Formula  Symmetry  System  Method  Remark  Result
PdScY  P31m  -  MGGAC  -  electronic DOS in a window of about ±0.4 eV centered on the Fermi energy 0.993 states/eV per atom
AlLa3MnS7  P63  yttrium at the lanthanum position, on 1 of 6 sublattice sites  TASK  not the ground state  net spin magnetic moment per cell 9.997 μB; maximum site-projected spin moment 4.486 μB